| compound | space group | functional | remark | result |
|---|---|---|---|---|
| Sn4SbTeSe2 | P2/m | r2SCAN+rVV10 | - | number of 5s electrons per tin atom in filled states 1.8; normalized first moment of the occupied Sn 5s projected density of states about E_F -6.24 eV; number of 5p electrons per tin atom in filled states 2.0; number of 5s electrons per antimony atom in filled states 1.6; normalized first moment of the occupied Sb 5s projected density of states about E_F -9.12 eV; number of 5p electrons per antimony atom in filled states 3.5 |
| Ca2GaRuO6 | P2_1/c | r2SCAN | - | energy above the convex hull 0.0 meV atom⁻¹; E_coh per atom 5.34 eV per atom; mass density 5.18 g cm⁻³ |
| InTa7O19 | P-6c2 | r2SCAN | - | ab-plane hole mass 1.9 m_0; c-axis hole effective mass 11 m_0 |
| La6SnAs2Se3 | C2/m | r2SCAN+rVV10 | metallic, and in good metals electrons carry most of the heat | ratio of bulk modulus to shear modulus 1.75; longitudinal sound velocity 4.38 km s⁻¹; shear wave velocity 2.49 km s⁻¹; mean sound velocity v_m 2.77 km s⁻¹; Θ_D 266 K; minimum phonon thermal conductivity 0.54 W/(m·K) |